Simulation summary

Formula, Symmetry, System, Theory, Remark, Result, measured
monoclinic Y2WMoGe2C, Cm, uniaxial strain ε = +3% along [001], DFT (PBEsol), "doubtful: the average over energy may be far from the value at the Fermi level itself, and can even change the other way", mean density of states in a window of roughly ±0.2 eV centred on EF 0.275 states/eV per atom, -
γ-CuI, -, -, GW (G0W0@PBE), -, calculated energy gap 1.8 eV, "band gap 2.95 eV (sphalerite, 298 K, direct)"
tetragonal CaCu2Si2, I4/mmm, 16 GPa, DFT (PBEsol), -, cell parameter a 3.824 Å; c lattice constant 9.562 Å; density ρ 5.304 g/cc; ⟨dNN⟩ 2.406 Å; mean bond length between the Ca site and its 16 nearest neighbours 2.996 Å, "CaCu2Si2 (ThCr2Si2 type, I4/mmm) at ambient pressure: a = 4.04, c = 10 Å"
trigonal La2Pd6In, P-3m1, -, DFT (PBEsol), -, V/N 19 Å^3/atom, -